- BeAg2GeS4 (I-42m, #121): vdW-DF3-opt2 enthalpy of formation -0.5 eV atom⁻¹
- HfTiSSe3 (Pm): rev-vdW-DF2 enthalpy of formation -1.3 eV atom⁻¹
- NbNi2Al3 (P4/mmm): SCAN enthalpy of formation -0.7 eV atom⁻¹
- In4Ga3As6Sb (R3m): HSE06 (remark: doubtful: it includes the strain energy of another functional's geometry) enthalpy of formation -0.3 eV atom⁻¹
- ordered GeAs0.5P0.5 (Amm2, #38): BEEF-vdW (remark: doubtful: it includes the strain energy of another functional's geometry) enthalpy of formation 0.1 eV atom⁻¹
- ScBi3Sb2Se9 (P3m1, #156): vdW-DF-C09 (remark: doubtful: it includes the strain energy of another functional's geometry) enthalpy of formation -0.6 eV atom⁻¹
- NbPb2S5Se (P3m1, #156): r2SCAN+rVV10 enthalpy of formation -0.4 eV atom⁻¹
- TlYbSe2 (P63/mmc, #194): PET-OMat-S (machine-learned potential) enthalpy of formation -1.4 eV atom⁻¹
- Ba2LuInAu2Te6 (C2/m, #12): PBEsol enthalpy of formation -0.9 eV atom⁻¹
- TiWAlC (P-6m2, #187): r2SCAN enthalpy of formation -0.5 eV atom⁻¹
- Fe14AlSn (Cmmm, #65): HSE06 (remark: doubtful) enthalpy of formation 0.0 eV atom⁻¹
- ScPd6Ge2 (P-62m, #189): r2SCAN+rVV10 enthalpy of formation -0.6 eV atom⁻¹
- Sb2AsBi (I-42d, #122): SevenNet-0 (machine-learned potential) enthalpy of formation 0.1 eV atom⁻¹
- NbWCu2Al4 (C2): r2SCAN+SOC (remark: doubtful: it includes the strain energy of another functional's geometry) enthalpy of formation -0.1 eV atom⁻¹
- Mn3Sn (Pm-3n, #223): PET-OMat-S (machine-learned potential) (remark: not the ground state) enthalpy of formation 0.2 eV atom⁻¹
- LaPt2Al2 (P4/nmm, #129): MS0 (remark: doubtful: it includes the strain energy of another functional's geometry) enthalpy of formation -1.2 eV atom⁻¹
- Ni2CuSe6 (C2/m, #12): MACE-MPA-0 (machine-learned potential) (remark: doubtful: it includes the strain energy of another functional's geometry) enthalpy of formation -0.2 eV atom⁻¹
- In3Ga2As2Sb3 (C2, #5): PBEsol enthalpy of formation -0.1 eV atom⁻¹
- stannite Cu2ZnGeSe4 (I-42m, #121): r2SCAN+D3(BJ) (remark: doubtful: it includes the strain energy of another functional's geometry) enthalpy of formation -0.4 eV atom⁻¹
- C5H4N2O3Se2 (P-1, #2): rVV10 enthalpy of formation -0.4 eV atom⁻¹
- Hf4Ru2NiGa (R-3m, #166): PBEsol enthalpy of formation -0.5 eV atom⁻¹
- WZrTe4 (Cmm2, #35): rev-vdW-DF2 enthalpy of formation -0.3 eV atom⁻¹
- ZrFeCoSi (P4222, #93): r2SCAN (remark: doubtful: it includes the strain energy of another functional's geometry) enthalpy of formation -0.1 eV atom⁻¹
- PtAgRu6 (P2/m, #10): MS0 (remark: doubtful: it includes the strain energy of another functional's geometry) enthalpy of formation 0.2 eV atom⁻¹
- Ga2AlB2As5 (P1, #1): rSCAN (remark: doubtful: it includes the strain energy of another functional's geometry) enthalpy of formation -0.2 eV atom⁻¹
- orthorhombic Sb2O3 (Pccn, #56): optB88-vdW enthalpy of formation -1.4 eV atom⁻¹; vs measured: formation enthalpy = -708.6 kJ/mol, or -1.469 eV/atom (valentinite, 298.15 K)
- Ti2V6SiGe3 (C2, #5): r2SCAN (remark: doubtful: it includes the strain energy of another functional's geometry) enthalpy of formation -0.4 eV atom⁻¹
- Sc8Si2N2Se3S (C2/m, #12): BEEF-vdW enthalpy of formation -1.3 eV atom⁻¹
- C5H10N2O2 (C2/c, #15): LDA (remark: doubtful: it includes the strain energy of another functional's geometry) enthalpy of formation -0.4 eV atom⁻¹
- AlSb2Se (P-1, #2): PBEsol enthalpy of formation -0.3 eV atom⁻¹
- TaNi7 (Fm-3m, #225): RPA@PBEsol (remark: doubtful: it includes the strain energy of another functional's geometry) enthalpy of formation -0.1 eV atom⁻¹
- Ni2AuAgSn4 (P2/m, #10): WC enthalpy of formation -0.1 eV atom⁻¹